Calculated properties

| crystal | symmetry | theory | density of states within about 0.2 eV of the Fermi level [states/eV per atom] | mean Fermi velocity [10⁵ m/s] |
|---|---|---|---|---|
| nickel monoaluminide | Cmcm | LDA | 0.405 | 6.237 |